DFT results

According to PET-OMat-S (machine-learned potential), Hf2Co3Al (R-3m, #166) (remark: without LO-TO splitting) has a highest-frequency Γ mode without LO–TO splitting of 446 cm⁻¹.

At the hybrid DFT (HSE06) level, TiMoSi2C4 (P3m1, #156) (under 8 GPa) shows a lowest ω_opt(Γ) (< 0 if imaginary) of 105.7 cm⁻¹.

At the sX-LDA level, PbGeTe4 (I422, #97) shows a calculated energy gap of 0.0 eV.

According to PET-OMAD-S (machine-learned potential), LuIn6GaN8 (P3m1, #156) has a volume of 15 Å3/atom.

According to HSEsol, HgMn3STe3 (Amm2, #38) (remark: not the ground state) has a largest local spin magnetic moment μ_spin of 4.515 μB.

At the r²SCAN+rVV10 level, TiGe2O6 (P-31m, #162) shows a directionally averaged hole effective mass (harmonic mean) of 1.055 m₀.

According to PET-OMAD-S (machine-learned potential), MgZnGe2O6 (R3) has a volume of 10 Å3/atom.

At the r²SCAN+SOC level, HfTi2AlB (P4/mmm, #123) shows a volume of 17 Å3/atom.

According to r²SCAN+SOC, NiCu3Ag2 (P-3m1) (-1% uniaxial strain along [0001]) has an average DOS within approximately ±0.2 eV of the Fermi level of 0.450 states/eV per atom, a strain energy per atom of 0.571 meV atom⁻¹ and a σ (uniaxial, tension positive) of -1.729 GPa.

According to vdW-DF2, MoN2F4 (P-1, #2) (under 4 GPa) has a magnetization M of 0.3 μB/atom.

At the PET-OMat-S (machine-learned potential) level, InGa5P4As2 (P3m1, #156) (keeping the InAl5P4As2 lattice) shows a lowest ω_opt(Γ) (< 0 if imaginary) of 34.91 cm⁻¹.

At the r²SCAN50 level, K2Na2GeO4 (C2/m, #12) shows a calculated Eg (direct) of 5.249 eV.

At the DFT (PBEsol) level, Sc6N3S2O (C2/m, #12) (remark: without LO-TO splitting) shows a highest-frequency Γ mode without LO–TO splitting of 507 cm⁻¹.

According to SOGGA, Zr2AgAuZn2 (P-6m2) (at 7.5 GPa) has a volume of 16 Å3/atom.

According to hybrid DFT (HSE06), thallium bismuth sulfide (R3m, #160) has a calculated Eg (direct) of 1.223 eV. When TlBiS2 (R-3m) is measured, the band gap is 0.4 eV.

According to PET-MAD-S 1.6 (machine-learned potential), Ba4N2HI (R-3m, #166) has an elastic modulus C44 of 21.83 GPa, a ν_VRH of 0.258, a polycrystalline longitudinal elastic wave velocity vl of 3.516 km/s, a vt (polycrystal) of 2.007 km/s and a Debye temperature derived from elastic moduli of 219.4 K.

At the DFT (LDA) level, MgPb4S5 (Immm, #71) shows a volume of 24 Å3/atom.

At the hybrid DFT (HSE06) level, BaIn2AgZn (I4mm, #107) shows a K0 of 43 GPa.

At the DFT (PBEsol) level, NbRhGe (F-43m) shows a ΔHf of -0.6 eV per atom.

At the DFT (r2SCAN) level, SrCaAu2Ga2 (P-3m1, #164) (-0.75% [1-100] uniaxial strain) shows a mean lateral strain ε_lat of 0.257 %.

At the PET-OMat-S (machine-learned potential) level, MnPt2 (Immm, #71) (remark: not the ground state; without LO-TO splitting) shows a highest-frequency Γ mode without LO–TO splitting of 205 cm⁻¹.

At the hybrid DFT (HSE06) level, PdHgF6 (R-3, #148) (keeping the NiHgF6 lattice) shows a calculated Eg (direct) of 3.799 eV.

According to hybrid DFT (HSE06), GeSi2C3 (P3m1, #156) has a calculated Eg (direct) of 4.041 eV.

According to vdW-DF2, TiPd2 (I4/mmm) (+3% uniaxial strain along [100]) has an average DOS within approximately ±0.2 eV of the Fermi level of 0.645 states/eV per atom, an average band velocity magnitude at EF of 3.130 10⁵ m/s and a σ (uniaxial, tension positive) of -0.278 GPa.

At the r²SCAN+D4 level, ordered AlSb0.625As0.375 (R3, #146) shows a ΔHf of -0.2 eV per atom.

According to DFT (PBEsol), InB3P2Sb2 (Cmm2, #35) has an average DOS within approximately ±0.2 eV of the Fermi level of 0.417 states/eV per atom.

At the DFT (LDA) level, γ-molybdenum monocarbide shows a volume of 10 Å3/atom.

At the DFT (PBEsol) level, Y2PdZnAl4 (Amm2, #38) shows a ρ(300 K) of 40 micro-ohm cm.

According to rVV10, ordered Sn0.6Ge0.4Te2 (P-3m1, #164) has an average DOS within approximately ±0.4 eV of the Fermi level of 0.660 states/eV per atom.

At the hybrid DFT (HSE06) level, Ni2CuZn (C2/m) shows an average DOS within approximately ±0.2 eV of the Fermi level of 0.259 states/eV per atom, a spin polarization ratio near the Fermi energy of -10.52 % and a largest local spin magnetic moment μ_spin of 0.835 μB.

At the DFT (r2SCAN) level, Zn2LaCu (F-43m, #216) shows an average DOS within approximately ±0.2 eV of the Fermi level of 0.402 states/eV per atom and an average band velocity magnitude at EF of 5.009 10⁵ m/s.

According to SG4, Ti2Rh (I4/mmm, #139) (-3.6% equibiaxial strain in (001), other strain components zero) has a lowest ω_opt(Γ) (< 0 if imaginary) of 207.5 cm⁻¹.